DFT results

At the r²SCAN+rVV10 level, a-In0.71Si0.24Sn0.05O1.65 (remark: a learned potential made the glass) shows a material density of 5.796 g/cm^3, a modulus of elasticity in tension of 93.2 GPa, a ⟨CN_cation⟩ of 5.22, an average bond length of 2.052 Å and a formation energy of -2.08 eV atom⁻¹.
At the r2SCAN level, a-W0.74N0.16Hf0.1 (remark: a learned potential made the glass) shows a material density of 16.86 g/cm^3, an average coordination number of 11.3, an average bond length of 2.805 Å and a formation energy of 0.0842 eV atom⁻¹.
According to r2SCAN, amorphous Co0.78P0.11Si0.11 alloy (remark: a learned potential made the glass) has a material density of 7.972 g/cm^3, an average coordination number of 12.1, an average bond length of 2.490 Å and a formation energy of -0.106 eV atom⁻¹.
According to r²SCAN+rVV10, amorphous hafnium silicon zirconium oxynitride (Hf0.47Si0.31Zr0.22O1.15N0.567) (remark: a learned potential made the glass) has a material density of 6.816 g/cm^3, a modulus of elasticity in tension of 152 GPa, a ⟨CN_cation⟩ of 5.45, an average bond length of 2.036 Å and a formation energy of -2.76 eV atom⁻¹.
At the r²SCAN+rVV10 level, amorphous Ge15Sb10Se75 (remark: a learned potential made the glass) shows a material density of 4.465 g/cm^3, a modulus of elasticity in tension of 16.0 GPa, an average coordination number of 2.44, an average bond length of 2.441 Å and a formation energy of -0.107 eV atom⁻¹.
According to r²SCAN+rVV10, amorphous hafnium silicon oxynitride (Hf0.72Si0.28O1.714N0.19) (remark: a learned potential made the glass) has a material density of 7.480 g/cm^3, a modulus of elasticity in tension of 127 GPa, a ⟨CN_cation⟩ of 5.57, an average bond length of 2.017 Å and a formation energy of -3.27 eV atom⁻¹.
At the r²SCAN+rVV10 level, amorphous Ge48As11Te27Se14 (remark: a learned potential made the glass) shows a material density of 5.281 g/cm^3, a modulus of elasticity in tension of 34.1 GPa, an average coordination number of 3.09, an average bond length of 2.587 Å and a formation energy of 0.0278 eV atom⁻¹.
According to r²SCAN+rVV10, amorphous Nb39La37Ti24 oxide (remark: a learned potential made the glass) has a material density of 5.185 g/cm^3, a modulus of elasticity in tension of 84.8 GPa, a ⟨CN_cation⟩ of 6.34, an average bond length of 2.199 Å and a formation energy of -3.35 eV atom⁻¹.
At the r²SCAN+rVV10 level, amorphous hafnium zirconium oxide (Hf0.93Zr0.07O2) (remark: a learned potential made the glass) shows a material density of 9.265 g/cm^3, a modulus of elasticity in tension of 149 GPa, a ⟨CN_cation⟩ of 6.54, an average bond length of 2.111 Å and a formation energy of -3.72 eV atom⁻¹.
At the r²SCAN+rVV10 level, a-Hf0.81Al0.08Te0.11O1.96 (remark: a learned potential made the glass) shows a material density of 8.654 g/cm^3, a modulus of elasticity in tension of 140 GPa, a ⟨CN_cation⟩ of 6.13, an average bond length of 2.085 Å and a formation energy of -3.40 eV atom⁻¹.
At the a learned potential level, a-S0.493Se0.277Ge0.23 shows a mass density ρ_m of 2.877 g/cm^3, a number of atoms per unit volume of 31.85 atoms/nm³ and an average coordination number of 2.468.
According to r²SCAN+rVV10, a-Zr0.56Al0.44O1.78 (remark: a learned potential made the glass) has a material density of 4.667 g/cm^3, a modulus of elasticity in tension of 151 GPa, a ⟨CN_cation⟩ of 5.70, an average bond length of 2.014 Å and a formation energy of -3.48 eV atom⁻¹.
At the r²SCAN+rVV10 level, amorphous Zr70Si30 oxide (remark: a learned potential made the glass) shows a material density of 4.505 g/cm^3, a modulus of elasticity in tension of 107 GPa, a ⟨CN_cation⟩ of 5.67, an average bond length of 2.024 Å and a formation energy of -3.42 eV atom⁻¹.
According to r²SCAN+rVV10, a-Sb-Te (50 at.% Te, balance Sb) (remark: a learned potential made the glass) has a material density of 5.914 g/cm^3, a modulus of elasticity in tension of 20.7 GPa, an average coordination number of 2.69, an average bond length of 2.900 Å and a formation energy of 0.0294 eV atom⁻¹.
At the r²SCAN+rVV10 level, a-Hf0.71La0.17Al0.12O1.86 (remark: a learned potential made the glass) shows a material density of 8.292 g/cm^3, a modulus of elasticity in tension of 134 GPa, a ⟨CN_cation⟩ of 6.34, an average bond length of 2.171 Å and a formation energy of -3.70 eV atom⁻¹.
According to a learned potential, a-Se0.344S0.281Sb0.25Ge0.125 has a mass density ρ_m of 4.206 g/cm^3, a number of atoms per unit volume of 33.47 atoms/nm³ and an average coordination number of 2.553.
At the r2SCAN level, amorphous Fe0.62Co0.24P0.14 alloy (remark: a learned potential made the glass) shows a material density of 7.543 g/cm^3, an average coordination number of 12.5, an average bond length of 2.562 Å and a formation energy of -0.0667 eV atom⁻¹.
At the r²SCAN+rVV10 level, a-In0.49Sn0.34Si0.12Hf0.05O1.76 (remark: a learned potential made the glass) shows a material density of 6.308 g/cm^3, a modulus of elasticity in tension of 109 GPa, a ⟨CN_cation⟩ of 5.51, an average bond length of 2.071 Å and a formation energy of -2.02 eV atom⁻¹.
According to a learned potential, a-Se0.415As0.24Sb0.23Ge0.115 has a mass density ρ_m of 4.896 g/cm^3, a number of atoms per unit volume of 33.85 atoms/nm³ and an average coordination number of 2.808.
According to r²SCAN+rVV10, amorphous silicon strontium oxynitride (Si0.83Sr0.17O0.452N0.918) (remark: a learned potential made the glass) has a material density of 3.148 g/cm^3, a modulus of elasticity in tension of 139 GPa, a ⟨CN_cation⟩ of 4.42, an average bond length of 1.966 Å and a formation energy of -1.73 eV atom⁻¹.
At the r2SCAN level, amorphous Fe0.62B0.26Nb0.12 alloy (remark: a learned potential made the glass) shows a material density of 7.421 g/cm^3, an average coordination number of 11.9, an average bond length of 2.493 Å and a formation energy of -0.0296 eV atom⁻¹.
According to r²SCAN+rVV10, amorphous Si31As24Se45 (remark: a learned potential made the glass) has a material density of 3.581 g/cm^3, a modulus of elasticity in tension of 20.9 GPa, an average coordination number of 2.86, an average bond length of 2.351 Å and a formation energy of -0.211 eV atom⁻¹.
According to r²SCAN+rVV10, amorphous Ge13Te45Se42 (remark: a learned potential made the glass) has a material density of 5.018 g/cm^3, a modulus of elasticity in tension of 18.3 GPa, an average coordination number of 2.40, an average bond length of 2.574 Å and a formation energy of -0.00877 eV atom⁻¹.
According to r²SCAN+rVV10, a-Se0.83Ag0.17 (remark: a learned potential made the glass) has a material density of 5.248 g/cm^3, a modulus of elasticity in tension of 21.2 GPa, an average coordination number of 3.00, an average bond length of 2.547 Å and a formation energy of 0.0730 eV atom⁻¹.
At the r²SCAN+rVV10 level, amorphous silicon zirconium oxynitride (Si0.75Zr0.25O1.797N0.135) (remark: a learned potential made the glass) shows a material density of 3.098 g/cm^3, a modulus of elasticity in tension of 85.0 GPa, a ⟨CN_cation⟩ of 4.37, an average bond length of 1.769 Å and a formation energy of -2.96 eV atom⁻¹.
At the r²SCAN+rVV10 level, a-Se0.5Ge0.31S0.19 (remark: a learned potential made the glass) shows a material density of 3.682 g/cm^3, a modulus of elasticity in tension of 13.4 GPa, an average coordination number of 2.62, an average bond length of 2.336 Å and a formation energy of -0.212 eV atom⁻¹.
At the r²SCAN+rVV10 level, amorphous aluminum lanthanum oxynitride (Al0.66La0.34O0.644N0.571) (remark: a learned potential made the glass) shows a material density of 4.582 g/cm^3, a modulus of elasticity in tension of 128 GPa, a ⟨CN_cation⟩ of 4.92, an average bond length of 2.164 Å and a formation energy of -2.42 eV atom⁻¹.
At the r²SCAN+rVV10 level, amorphous silicon aluminum oxynitride (Si0.81Al0.19O1.16N0.497) (remark: a learned potential made the glass) shows a material density of 2.639 g/cm^3, a modulus of elasticity in tension of 129 GPa, a ⟨CN_cation⟩ of 4.03, an average bond length of 1.697 Å and a formation energy of -2.34 eV atom⁻¹.
According to r²SCAN+rVV10, a-Te0.37Se0.28Si0.26Ge0.09 (remark: a learned potential made the glass) has a material density of 4.140 g/cm^3, a modulus of elasticity in tension of 16.5 GPa, an average coordination number of 2.69, an average bond length of 2.461 Å and a formation energy of -0.139 eV atom⁻¹.
At the r²SCAN+rVV10 level, amorphous Si81Ca19 oxide (remark: a learned potential made the glass) shows a material density of 2.440 g/cm^3, a modulus of elasticity in tension of 70.6 GPa, a ⟨CN_cation⟩ of 4.34, an average bond length of 1.807 Å and a formation energy of -3.04 eV atom⁻¹.
According to r²SCAN+rVV10, amorphous Hf39Ta27Nb23Zr11 oxide (remark: a learned potential made the glass) has a material density of 7.170 g/cm^3, a modulus of elasticity in tension of 102 GPa, a ⟨CN_cation⟩ of 6.04, an average bond length of 2.047 Å and a formation energy of -3.29 eV atom⁻¹.
According to r²SCAN+rVV10, a-Hf0.55Si0.26Al0.19O1.91 (remark: a learned potential made the glass) has a material density of 6.419 g/cm^3, a modulus of elasticity in tension of 113 GPa, a ⟨CN_cation⟩ of 5.32, an average bond length of 1.959 Å and a formation energy of -3.40 eV atom⁻¹.